DFT results

According to r2SCAN+rVV10, Ba2 Bi1 In1 S5 (space group Cmc2₁) has a minimum In–S interatomic distance of 2.42 Å, a minimum Bi–S interatomic distance of 2.59 Å and a minimum Ba–S interatomic distance of 3.14 Å.

At the r2SCAN+rVV10 level, Br6 Pu1 Sr2 (space group C2/m) shows a calculated monolayer bandgap E_g of 0.42 eV, a calculated smallest vertical gap between same-spin bands of the free-standing layer of 0.43 eV and a calculated E_g (monolayer, with SOC) of 0.08 eV.

According to r²SCAN, the (101) Cu1 Hf1 Ni1 Si2 surface (space group I4̄m2) (a half layer of Hf termination above Ni) has an electron work function of 4.0 eV.

At the r²SCAN level, the (011) Al2 Ga9 Y3 surface (space group Immm) (a half layer of Ga termination above Ga and Y) shows a surface relaxation Δz of the outer Ga atoms (relative to the slab center, outward positive) of -0.50 Å.

At the r2SCAN+rVV10 with HSE06 band edges level, the V_Se defect in Ba2 Se4 Si1 (space group P2₁/m) (4f position, fractional coordinates 0.01, 0.51, 0.28, optimal growth conditions for forming this defect) (remark: further charges may be stable) shows a formation energy ΔE_f with the Fermi level at the center of the bandgap of 1.30 eV.

According to r²SCAN, the (101̄1) C1 Ge3 Ho5 surface (space group P6₃/mcm) (a half layer of C termination above Ho) has a surface relaxation Δz of the outer C atoms (relative to the slab center, outward positive) of -1.66 Å.

At the r2SCAN with HSE06 band edges level, the V_Y defect in barium yttrium oxide (space group Pnma) (multiplicity 4, Wyckoff letter c, fractional position 0.07, 0.25, 0.39) (remark: further charges may be stable) shows a (2-/3-) defect level above the top of the valence band of 1.83 eV and a (2-/3-) defect level below the bottom of the conduction band of 3.01 eV.

At the r2SCAN+rVV10 with HSE06 band edges level, the V_S defect in Ruddlesden-Popper Ba₂ZrS₄ (4e site at (0, 0, 0.16), most favorable growth conditions for the defect) (remark: further charges may be stable; The perfect crystal gains by a distortion that a defect or a carrier set off in another calculation, so it is probably unstable at 0 K, and these numbers are for the undistorted form) shows a formation energy ΔE_f with the Fermi level at the center of the bandgap of -1.40 eV.

At the r²SCAN level, the Ge_Al-V_N complex in wurtzite aluminum nitride (space group P6₃mc) (remark: a lower state of Ge_Al–v_N(-3) may be missing) shows a (2-/3-) defect level above the top of the valence band of 4.17 eV.

At the r2SCAN+rVV10 level, the (100) CH₅B₉Br₅Cs surface (space group P4/nmm) (H termination above 2 Br and B) shows a surface energy σ of 0.1 J/m^2.

According to HSE06, the (101) F1 Mg1 Sb1 Sr1 surface (space group P4/nmm) (Sr termination above MgF, from the bulk band edges) has an ionisation energy of 3.4 eV.

At the r2SCAN with HSE06 band edges level, the Laᵢ defect in In1 La3 O6 (space group Cmc2₁) (at the allowed chemical potentials that minimize its formation energy) (remark: further charges may be stable) shows a formation energy ΔE_f with the Fermi level at the center of the bandgap of 1.72 eV.

According to r²SCAN, the (101) ThCr2Si2-type CeIr₂Si₂ surface (Si termination above Ir) has a surface relaxation Δz of the outer Si atoms (relative to the slab center, outward positive) of 0.10 Å.

At the HSE06 level, the (100) Bi1 Cu1 Se2 surface (space group Pnma) (Se termination above Se and Bi, from the bulk band edges) shows a CBM depth below vacuum of 3.7 eV.

At the r²SCAN level, a neutral N vacancy in Ti2CN (space group P4/mmm) (N-rich) shows an energy of formation with atoms fixed at their unrelaxed positions of 3.69 eV and a net magnetic moment change Δμ of 0.0 Bohr magnetons.

At the r²SCAN level, strontium hafnate (space group Cmcm) shows a minimum Hf–O interatomic distance of 2.08 Å and a minimum Sr–O interatomic distance of 2.52 Å.

According to r²SCAN, the (101̄0) hexagonal perovskite Ba₅Ta₄O₁₅ surface (a half layer of O termination above Ba₂TaO₂) has an occupied surface-state energy relative to the VBM of 0.13 eV and a scalar surface stress ½ Tr f (positive if tensile) of -0.3 N/m.

According to r2SCAN+rVV10 with HSE06 band edges, As on Se's site in CsAsSe2 (space group Pbca) (site 8c at 0.02 0.63 0.72, in the growth that favours it most) has a formation energy ΔE_f with the Fermi level at the center of the bandgap of 0.78 eV.

At the r2SCAN+rVV10 level, a random substitutional alloy of Pt(Se₁₋ₓSₓ)₂ (x = 0.3715) (space group P3̄m1) shows an avg. NN spacing (Pt–Se) of 2.50 Å and an avg. NN spacing (Pt–S) of 2.41 Å.

At the r2SCAN with HSE06 band edges level, the V_S defect in Ag1 S2 Sc1 (space group P3̄m1) (at the allowed chemical potentials that minimize its formation energy) (remark: further charges may be stable) shows a defect formation energy at the valence band maximum (q = +2) of 0.69 eV, a defect formation energy at the valence band maximum (q = +1) of 1.72 eV and a defect formation energy at the valence band maximum (q = 0) of 2.47 eV.

At the r2SCAN+rVV10 level, the (010) surface of Cs3HgCl5 (space group Pnma) (ending in Cs over Cl) shows a surface energy σ of 0.3 J/m^2.

At the r²SCAN level, an isolated Zn solute atom in Nb3 Se4 (space group P6₃/m) (remark: it replaces Nb; with a chemical potential of -0.83 eV for the replaced atom) shows an enthalpy of dissolution of the solute from its elemental form of 0.82 eV.

According to r²SCAN, the (101̄1) Bi1 O6 Ru2 surface (space group P3̄1m) (O termination above O and Ru, from the bulk band edges) has a CBM depth below vacuum of 5.7 eV.

At the HSE06 level, the (021) C₁₆H₁₂N₂O₅Pb surface (space group C2/c) (H (out of PbOH₂) termination above H (out of CH), CH (out of C₂H₄), C (out of C₂O), a half layer of C, CH, H, CO (out of C₂O), CH₃ (out of C₂H₄), C, CH, C (out of CH), C₂N, PbOH (out of PbOH₂) and N, from the bulk band edges) shows an ionisation energy of 5.5 eV.

At the r2SCAN with HSE06 band edges level, lithium orthoantimonate (space group P2/c) shows an n-type doping limit below the CBM of 0.51 eV.

At the r2SCAN with HSE06 band edges level, the Si_Ga defect in CuAu-ordered Ga₀.₅Al₀.₅N (space group P4̄m2) (at the allowed chemical potentials that minimize its formation energy) shows a formation energy ΔE_f with the Fermi level at the center of the bandgap of -0.45 eV.

At the r2SCAN+rVV10 with HSE06 band edges level, the V_Zn defect in defect chalcopyrite zinc aluminum telluride (remark: further charges may be stable) shows a (-/2-) defect level above the top of the valence band of 0.98 eV and a (-/2-) defect level below the bottom of the conduction band of 1.47 eV.

At the r2SCAN with HSE06 band edges level, the Zn_Ti defect in LiNbO3-type zinc metatitanate shows a (-/2-) defect level above the top of the valence band of 0.82 eV and a (-/2-) defect level below the bottom of the conduction band of 3.75 eV.

According to r²SCAN, the (100) half-Heusler ThNiSn surface (a half layer of Ni termination above ThSn) has a surface energy σ of 1.3 J/m^2.

At the HSE06 on a learned potential's paths level, oxygen vacancy migration in O6 Pm3 Sm1 (space group R3̄) (ion charge: -2, path: the easiest) shows a diffusion energy barrier of 0.97 eV.

According to r2SCAN with HSE06 band edges, the N_O defect in O26 Si4 Sr3 Ta6 (space group P6̄2m) (Wyckoff site 3g, x = 0.71, y = 0, z = 0.5) (remark: further charges may be stable) has an unpaired electron count at charge +3 of 0.00, an unpaired electron count at charge +2 of 1, an unpaired electron count at charge +1 of 2 and an unpaired electron count at charge -1 of 0.00.

According to r²SCAN, the (001) α-dicobalt silicide surface (Co termination above Si) has a surface relaxation Δz of the outer Co atoms (relative to the slab center, outward positive) of -0.12 Å.